DFT results

MgCd3Hg2Se2Te4 (P1) was studied in PET-OMat-S (machine-learned potential), where its transverse wave speed c<sub>T</sub> in a polycrystalline solid equals 1.538 km/s and its elastic Debye temperature θ<sub>D</sub> equals 158.8 K.